Simulation summary

formula & symmetry & method & calculated G₀W₀ quasiparticle band gap [eV] \\
\hline
CaMgGeO4 & Pnma & G₀W₀@r²SCAN & 6.78 \\